{"formula": "initially bare Si(100), with buckled dimers (p(2×2)), after adsorbing 0.8 S per nm²", "case": "removal of one surface atom as SiS(g), 1.18 nm² cell", "xc": "RPBE//r2SCAN+rVV10", "remark": "not checked against measurements; an upper bound", "lowest removal energy found among the sites, with any ligands supplied by the surface [eV]": 3.79}
{"formula": "SiO2 on GaN(1-100)", "case": "N atom (bonded to 1 Si at 1.78 Å and 3 Ga at 1.88 to 1.96 Å; 1.9 Å from the defect's centre; 0.9 Å into the GaN from the interface) at a Ga dangling bond (backed by three N) (charge +1; 1.0 Å into the GaN from the interface) in a stack", "xc": "r2SCAN ΔSCF on HSE06 geometries", "remark": "atoms' shifts narrowly missed their lab check; one small model of the interface", "N 1s chemical shift relative to the same atom in the absence of the defect [eV]": 1.04}
{"formula": "Co(CH2CHCH2) on Co/Si-terminated CoSi2(110)", "xc": "r2SCAN+rVV10//rev-vdW-DF2", "remark": "the same calculation in rev-vdW-DF2 missed its lab check", "energy of formation from Co(s), CH4(g) and H2(g) [eV]": 1.73}
{"formula": "CoCl2(10-14) with one added CoCl2 unit", "case": "reaction Co(NMe3)2* + 2 Cl* → CoCl2(NMe3)2(g) at the added Co atom (originally bonded to 4 Cl), 1.49 nm² cell", "xc": "r2SCAN+rVV10", "remark": "not checked against measurements", "E_des(etch product) [eV]": 1.38}